Simulation summary

Formula	Symmetry	Case	Functional	Volume [A^3/atom]
NbNiGe₂Si₂	C2, No. 5	at 5 GPa	r²SCAN	14.3